Crystal	System	Method	Remark	Result
Al2O3 (amorphous, bare surface)	Cl atom (bonded to Zr; 1.7 Å above the adsorbate-free surface's top heavy atom) of intact adsorbed ZrCl4, adsorbate coverage of 0.90 per nm²	PBEsol ΔSCF on r2SCAN+rVV10 geometries	its lab check passed, but had no case like this; one small patch, and a learned potential made the glass; at best metastable, as a reacted form is lower	Cl 2p3/2 binding energy (referenced to the vacuum level of the adsorbate-free surface, calibrated to one measured line) 204.69 eV
combined attack of H3PO4(aq) and H3O⁺(aq) that cleaves the Si–N bond in silicon nitride modeled as the cluster Si(OH)2F-NHSiH3	3 more waters included explicitly, 1 mol dm⁻³ etchant with its components already associated, proceeds associatively	LC-ωPBE-D3(BJ)/SMD//B3LYP-D4	this method missed its lab check	Gibbs free energy of the reactant complex relative to the separated reactants at 25 °C 24.1 kJ/mol; relative Gibbs energy of TS1 (Si-O formation, 25 °C, separated reactants taken as zero) 27.0 kJ/mol; G(adduct intermediate) − G(separated reactants) at 25 °C 2.9 kJ/mol; Gibbs free energy of TS2 (Si–N bond cleavage with 2 H transfers) relative to the separated reactants at 25 °C 24.4 kJ/mol; ΔG(separated reactants → product complex) at 25 °C -40.1 kJ/mol
reaction Hf(MeCp)(CH3)* → Hf(MeCp)* + CH3* on Hf/N-terminated HfN(100)	-	harmonic transition-state theory on optB88-vdW//rev-vdW-DF2	the same calculation in rev-vdW-DF2 missed its lab check on barriers	log10 k_fwd (s⁻¹) at 200 °C -0.1; log10 k_fwd (s⁻¹) at 300 °C 2.2; log10 k_fwd (s⁻¹) at 400 °C 3.7; log10 of the reverse rate constant in s⁻¹ at 300 °C, per site at unit coverages 7.4
bare (11-20) face of 4H-SiC	surface Si atom (bonded to H and 3 C; level with the adsorbate-free surface's top heavy atom) beside reacted SiH4 (split into SiH3 (on C) and H (on Si)), adsorbate coverage of 0.93 per nm²	PBEsol ΔSCF on r2SCAN+rVV10 geometries	its lab check passed, but had no case like this; other products may be lower	Si 2p3/2 binding energy (referenced to the vacuum level of the adsorbate-free surface, calibrated to one measured line) 105.40 eV; Si 2p3/2 binding energy shift relative to the substrate peak -0.17 eV